Simulation summary

A Cd_Sn center in rutile tin dioxide (charge +1, spin 3/2, about C1 symmetry, nucleus: Sn with 6 O at 2.06 to 2.07 Å, 3.92 Å from the atom with the most spin, mean of 2 alike) was studied in DD-PBE0 on HSE06 geometries (remark: the isotropic part lacks core polarization), where its a_iso(¹¹⁹Sn) equals 46.1 MHz and its A_dip(¹¹⁹Sn) (A∥ = A_iso + 2A_dip) equals -0.89 MHz.